crystal  space group  case  theory  remark  result
HfTa2Rh3Zn6  Cmm2  -  TM  doubtful: it includes the strain energy of another functional's geometry  ΔH_mix relative to TaRhZn2 (P4mm) and HfRhZn2 (P4mm) 5.558 meV/atom
SnMn4O8  C2/m  sulfur replacing oxygen (site 2 of 3), 1 out of 16  hybrid DFT (HSE06)  not the ground state  unit-cell parameter a 10.39 angstrom; lattice parameter b 5.640 angstrom; c lattice constant 5.905 angstrom; average bond length at the dopant site (3 nearest neighbors) 2.318 angstrom; change in average atomic volume 5.041 %